| crystal | symmetry | case | method | remark | ¹H isotropic hyperfine coupling constant [MHz] | T(¹H) (A∥ = A_iso + 2T) [MHz] | spin density integrated over the atom's Voronoi cell [electrons] |
|---|---|---|---|---|---|---|---|
| monoclinic HfO₂ | P2₁/c | H–Y defect pair (Hᵢ–Y_Hf), charge -1, spin 1/2, about C1 symmetry, nucleus: H with 1 O at 0.98 Å, 1 Hf at 2.33 Å and 1 Y at 2.73 Å, part of the defect, 2.33 Å from the atom with the most spin | DD-PBE0 on HSE06 geometries | this charge is never the stable one | 8.36 | 2.10 | 0.012 |